Computed values

Zr2GeN4 in P2/m, no. 10 by DFT (r2SCAN) => formation energy -1.1 eV per atom
vanadia in C2/m, no. 12, element: O by r2SCAN, with a core hole => mean O 1s binding energy with a core hole 528.55 eV, range of the O 1s binding energies over the sites 1.08 eV
Ba3Y2P4 in R32, no. 155 by DFT (r2SCAN) => density 4.00 g/cm³, energy above competing phases 93 meV/atom, cohesive energy 4.53 eV/atom
trifluoroborane in P212121, no. 19 by r2SCAN+rVV10 => formation energy -3.0 eV per atom
scandium trifluoride in P2221, no. 17 by DFT (r2SCAN) => net magnetic moment 0.0 μB per atom
Zr6Si in P21/m, no. 11 by DFT (r2SCAN) => formation energy -0.3 eV per atom
Cs4PtAu2 in I-42d, no. 122 by DFT (r2SCAN) => density 6.34 g/cm³, cohesive energy 2.42 eV/atom
K2ZnO(O2) in Cmc21, no. 36 by GW (G0W0 from HSE06) => theoretical band gap 5.5 eV
ScNi4Si3 in Cm by DFT (r2SCAN) => volume 13 Å³ per atom
Mn2PdBi2 in P3m1, no. 156 by r2SCAN+rVV10 => largest atomic moment 4.17 μB, magnetisation 0.46 T, size of the spin polarisation at Fermi level 6 %, lead of parallel spins over the best other order -8 meV per magnetic atom
aluminium orthoborate in Cc, no. 9 by DFT (r2SCAN) => shear modulus 158 GPa, Young's modulus 388 GPa
half-Heusler LiCdP in F-43m, no. 216 by DFT (r2SCAN) => formation energy -0.6 eV per atom
tin sesquiselenide in Pnma, no. 62 by r2SCAN+rVV10 => volume 27 Å³ per atom
Sc2Sn2O5 in P4bm, no. 100 by r2SCAN+rVV10 => density 5.22 g/cm³, energy above competing phases 84 meV/atom, cohesive energy 6.03 eV/atom
Mn3FeGe3 in P-1, no. 2 by DFT (r2SCAN) (remark: the magnetic order is undecided) => largest atomic moment 3.36 μB, magnetisation 0.00 T, size of the spin polarisation at Fermi level 0.00 %, lead of parallel spins over the best other order 0.0 meV per magnetic atom
NaBiSn2Te4 in P4/mmm by HSE06 with spin-orbit coupling => band gap by HSE06 with spin-orbit coupling 0.00 eV
LaNiO2 in P4/mmm by DFT (r2SCAN) => net magnetic moment 0.0 μB per atom
AlGe3N5 in Cmc21, no. 36 by DFT (r2SCAN) => formation energy -0.4 eV per atom
W2Mo2Fe3 in P6/mmm, no. 191 by DFT (r2SCAN) => density 12.56 g/cm³, energy above competing phases 138 meV/atom, cohesive energy 5.75 eV/atom, states at Fermi level 0.91 per eV per atom
LiMn2F9 in P321, no. 150 by DFT (r2SCAN) => shear modulus 19 GPa, Young's modulus 46 GPa
(210)-oriented Au2Ga3Al surface in C2221, no. 20 by DFT (r2SCAN) => surface energy 0.9 J/m²
PdAu in I41/amd, (111) surface by DFT (r2SCAN) => work function 5.1 eV
Ti2Co3CuGa2 in P42/mcm, no. 132 by DFT (r2SCAN) => density 7.83 g/cm³, cohesive energy 4.58 eV/atom, states at Fermi level 0.44 per eV per atom
Ni3GaAs3 in R-3m by r2SCAN+rVV10 => volume 14 Å³ per atom